Calculated properties

r2SCAN gives PtIn in C2/m (300 K) a frequency below which heat is carried (50%) of 33 cm-1 and a frequency below which heat is carried (90%) of 82 cm-1.